Calculated properties

* 3C-silicon carbide (#216), I incorporated on the C sublattice, 1E20 defects/cc, defect charge +1, free-carrier scattering off: r2SCAN + T-matrix and Boltzmann transport (remark: this method missed its lab check on dopants that give free carriers; the defect's scattering is probably a little low) mean phonon-defect scattering rate (2 THz) 3.2 ns⁻¹, mean phonon-defect scattering rate (3 THz) 490 ns⁻¹, mean phonon-defect scattering rate (4 THz) 100 ns⁻¹, mean phonon-defect scattering rate (6 THz) 51 ns⁻¹, mean phonon-defect scattering rate (8 THz) 97 ns⁻¹, mean phonon-defect scattering rate (12 THz) 110 ns⁻¹